Computed values

With r²SCAN, we obtain for Ca5CAs2 (Cmcm) a mass per unit volume of 2.33 g/cm³, an energy above the lowest-energy combination of other phases of 138 meV per atom, a cohesive energy per atom of 3.77 eV per atom and a N(E$_F$) of 0.28 per eV per atom.